crystal & symmetry & case & method & remark & binding energy to the dislocation (positive if they attract, Fermi level 0.16 eV above the valence band) [eV] & binding energy to the dislocation (positive if they attract, Fermi level 0.42 eV above the valence band) [eV] \\
\hline
Si & Fd-3m & Si vacancy at the Frank partial of interstitial type, Burgers vector 1/3⟨111⟩, line along ⟨110⟩, fault plane (111), core structure: 5/7 ring, with every atom fourfold, one defect per 15.4 Å of line & DFT (r2SCAN) & this method missed its lab check & 2.70 & 2.67 \\